Compound, Theory, Oxygen adsorption energy (θ = 1/4 ML) [eV], Work-function change Δφ at 1/4 monolayer [eV], ν_⊥(O) at 1/4 ML [cm^-1]
O/Au(111) adsorption system, "r2SCAN (free layers: 2, k points: 12, layers: 4, spin orbit: False)", -0.0635, 0.62, 380